| compound | symmetry | theory | mean bond length between the In site and its 6 nearest neighbours [angstrom] |
|---|---|---|---|
| In₃La₆PSe₂ | C2/m | r2SCAN | 3.275 |
| In₄Sb₂Se₉ | Cm | r2SCAN+D3(BJ) | 2.795 |